Computed values

* CdIn2S4 (P-3m1): HSE06+D3 formation energy -0.61 eV per atom
* In3 Zr5 (P6₃/mcm, no. 193): r2SCAN formation energy -0.34 eV per atom